| formula | case | functional | remark | thermochemical threshold at 0 K [eV] |
|---|---|---|---|---|
| gas-phase dissociative electron attachment e⁻ + SiH2Me2 → SiH2Me⁻ + CH3 | - | B2GP-PLYP-D3(BJ)//ωB97X-D3(BJ) | not checked against measurements | 2.76 |
| dissociative electron capture by gaseous RuCl2Br2 to give RuCl2Br + Br⁻ | - | CCSD(T)//ωB97X-D3(BJ) | not checked against measurements; some of this molecule's thresholds have a large triples correction | -1.34 |
| dissociative electron ionisation of an isolated AlFI2 molecule into AlFI⁺, atomic iodine and 2 outgoing electrons | - | PBE0-D3(BJ)//ωB97X-D3(BJ) | not checked against measurements | 11.21 |
| gas-phase dissociative ionization e⁻ + Mg(NH2)(NEt2) → Mg(NH2)⁺ + NEt2 + 2 e⁻ | - | PBE0-D3(BJ)//ωB97X-D3(BJ) | not checked against measurements | 10.04 |
| the gas-phase dissociative electron attachment e⁻ + TiCl3(NMe2) → TiCl2(NMe2)⁻ + Cl | - | B2GP-PLYP-D3(BJ)//ωB97X-D3(BJ) | not checked against measurements | 3.26 |
| gas-phase ion-pair formation e⁻ + Nb(NtBu)(OH) → Nb(OH)⁻ + NtBu⁺ (rearranged) + e⁻ | - | PBE0-D3(BJ)//ωB97X-D3(BJ) | not checked against measurements; a ground state's spin is unsure | 10.52 |
| the gas-phase dissociative electron attachment e⁻ + SiMe(NH2)3 → Si(NH2)3 + CH3⁻ | - | B2GP-PLYP-D3(BJ)//ωB97X-D3(BJ) | not checked against measurements | 3.98 |
| the gas-phase ion-pair formation e⁻ + RuOBr2 → RuBr2⁺ + O⁻ + e⁻ | - | PBE0-D3(BJ)//ωB97X-D3(BJ) | not checked against measurements; a ground state's spin is unsure | 12.00 |
| gas-phase ion-pair formation e⁻ + Sn(O)Me2 → SnMe2⁺ + O⁻ + e⁻ | - | CCSD(T)//ωB97X-D3(BJ) | not checked against measurements | 10.09 |
| formation of the AsH2⁺/I⁻ ion pair in electron collisions with free AsH2I molecules | - | CCSD(T)//ωB97X-D3(BJ) | not checked against measurements | 8.38 |
| the gas-phase dissociative ionization e⁻ + CF3CH=CF2 → CF2CHCF2 + F⁺ + 2 e⁻ | parent molecule: 1,1,3,3,3-pentafluoropropene | B2GP-PLYP-D3(BJ)//ωB97X-D3(BJ) | this method's mean absolute error is over its lab check's limit | 22.35 |
| dissociative ionization of gaseous Zr(SiCl3)Cl3 to ZrCl3⁺ + SiCl3 + 2e⁻ by electron impact | - | PBE0-D3(BJ)//ωB97X-D3(BJ) | not checked against measurements | 10.24 |
| formation of the Mg(NH2)⁺/Cl⁻ ion pair in electron collisions with free MgCl(NH2) molecules | - | r²SCAN-D4//ωB97X-D3(BJ) | not checked against measurements | 8.40 |
| electron-attachment-induced NCO loss from gas-phase Ti(NCO)4 giving Ti(NCO)3⁻ | - | B2GP-PLYP-D3(BJ)//ωB97X-D3(BJ) | not checked against measurements | 2.29 |
| formation of the RhBr⁺/Br⁻ ion pair in electron collisions with free RhBr2 molecules | - | PBE0-D3(BJ)//ωB97X-D3(BJ) | not checked against measurements | 8.06 |
| the gas-phase ion-pair formation e⁻ + AlMe(OH) → Al(OH)⁺ + CH3⁻ + e⁻ | - | ωB97M-V//ωB97X-D3(BJ) | not checked against measurements | 10.28 |
| dissociative electron capture by gaseous C2HF5 to give C2F5⁻ and atomic hydrogen | parent molecule: pentafluoroethane | r²SCAN-D4//ωB97X-D3(BJ) | not checked against measurements | 2.49 |
| gas-phase dissociative electron attachment e⁻ + SiEt(OMe)3 → SiEt(OMe)2⁻ + OCH3 | - | PBE0-D3(BJ)//ωB97X-D3(BJ) | not checked against measurements | 3.88 |
| gas-phase dissociative electron attachment e⁻ + cyclohexene → C6H9⁻ (SMILES [CH]1C=CCCC1) + H | - | CCSD(T)//ωB97X-D3(BJ) | not checked against measurements | 3.34 |
| the gas-phase ion-pair formation e⁻ + BCl(OMe) → B(OMe)⁺ + Cl⁻ + e⁻ | - | CCSD(T)//ωB97X-D3(BJ) | not checked against measurements | 8.54 |
| gas-phase dissociative electron attachment e⁻ + SiCl3(OSiMe3) → SiCl3 + OSiMe3⁻ | - | ωB97M-V//ωB97X-D3(BJ) | not checked against measurements | 3.03 |
| gas-phase dissociative ionization e⁻ + SnMe(SiH3) → Sn(SiH3) + CH3⁺ + 2 e⁻ | - | PBE0-D3(BJ)//ωB97X-D3(BJ) | not checked against measurements | 12.22 |
| gas-phase reaction e + NbO2F → NbO2 + F⁺ + 2e | - | B2GP-PLYP-D3(BJ)//ωB97X-D3(BJ) | not checked against measurements | 23.37 |
| the gas-phase dissociative ionization e⁻ + Ti(C5Me5)(OMe)2 → Ti(C5Me5)(OMe)⁺ + OCH3 + 2 e⁻ | - | r²SCAN-D4//ωB97X-D3(BJ) | not checked against measurements | 9.93 |